First-principles data

Within r2SCAN+rVV10, the reaction C3H9OSi* + H2O → C3H10OSi + OH* at a full inhibitor layer of (dimethylamino)trimethylsilane (bound by SiMe3(NMe2) + H* → SiC3H9* + C2H7N; 3.9 per nm²) on amorphous Ta₂O₅ film surface with an areal OH density of 4.7/nm² (simulation cell cross-section 1.27 nm²) (remark: one patch of a glass that a learned potential made; the slab has a lower form) is found to have a H–O separation at the saddle point for the bond that forms of 1.13 Å, an O–Ta separation at the saddle point for the bond that forms of 2.08 Å, an O–H separation at the saddle point for the bond that breaks of 1.29 Å, an O–Ta separation at the saddle point for the bond that breaks of 2.16 Å, a lower bound on the magnitude of the imaginary vibrational frequency at the transition state of 541 cm⁻¹ and a ΔE_ZPE of the transition state with respect to the isolated reactants of -0.02 eV.

Within r2SCAN+rVV10, the reaction AcOH → OAc* + H* (by O-H scission; AcOH = acetic acid) on amorphous Al2O3 with 7.2 OH per nm² (1.11 nm² cell) (remark: one patch of a glass that a learned potential made; the slab has a lower form) is found to have a H–O separation at the saddle point for the bond that forms of 1.15 Å, an O–Al separation at the saddle point for the bond that forms of 1.87 Å, an O–H separation at the saddle point for the bond that breaks of 1.30 Å and a lower bound on the magnitude of the imaginary vibrational frequency at the transition state of 320 cm⁻¹.

The reaction O-H* + Ti(OiPr)4 → O-Ti(OiPr)3* + iPrOH (first ligand exchange) on OH-covered a-HfO₂ with 6.7 OH nm⁻² (periodic surface cell, 1.19 nm²) was studied in r2SCAN+rVV10 (remark: crowded by its periodic images; one patch of a glass that a learned potential made), where its R(H-O) in the transition-state geometry, new bond equals 1.25 Å, its R(Ti-O) in the transition-state geometry, new bond equals 2.06 Å, its R(O-H) in the transition-state geometry, bond broken equals 1.20 Å, its R(Ti-O) in the transition-state geometry, bond broken equals 2.99 Å and its lower bound on the imaginary vibrational wavenumber of the transition state equals 745 cm⁻¹.

The reaction PH2(tBu) → C4H10P* + H* (by P-H scission, with the H going to the surface's O, opening one of the surface's Si-O bonds; PH2(tBu) = (tert-butyl)phosphine) on methylated amorphous SiO2 (a model of SiOCH), with 2.8 Si-CH3 and 1.4 OH per nm² (1.45 nm² cell) was studied in r2SCAN+rVV10 (remark: one patch of a glass that a learned potential made; the slab may have a lower form), where its H–O separation at the saddle point for the bond that forms equals 1.08 Å, its P–Si separation at the saddle point for the bond that forms equals 2.51 Å, its P–H separation at the saddle point for the bond that breaks equals 1.86 Å, its O–Si separation at the saddle point for the bond that breaks equals 1.83 Å and its lower bound on the magnitude of the imaginary vibrational frequency at the transition state equals 104 cm⁻¹.

The reaction RuO3(OH)* + H2 → RuHO3* + H2O on hydroxylated monoclinic ZrO2(-111), with 4.5 bridging OH per nm², carrying the product of O-H* + RuO4 → O-RuO3(OH)* (simulation cell cross-section 1.33 nm²) was studied in r2SCAN+rVV10, where its H–O separation at the saddle point for the bond that forms equals 1.41 Å, its Ru–H separation at the saddle point for the bond that forms equals 2.02 Å, its interatomic H–H distance at the TS for a bond that breaks equals 0.85 Å and its lower bound on the magnitude of the imaginary vibrational frequency at the transition state equals 363 cm⁻¹.

Within r2SCAN+rVV10, the reaction O-H* + Hf(NO3)4 → O-Hf(NO3)3* + HNO3 on Cu₂O(100) model of the Cu native oxide, with 5.6 bridging OH sites per nm² (simulation cell cross-section 1.43 nm²) is found to have a H–O separation at the saddle point for the bond that forms of 1.10 Å, a Hf–O separation at the saddle point for the bond that forms of 2.00 Å, an O–H separation at the saddle point for the bond that breaks of 1.36 Å, a Hf-O interatomic distance at the TS geometry (shorter of two bonds broken in the reaction) of 2.26 Å, a hafnium–oxygen distance in the transition state for the longer of the two such bonds broken in the reaction of 3.36 Å and a lower bound on the magnitude of the imaginary vibrational frequency at the transition state of 28 cm⁻¹.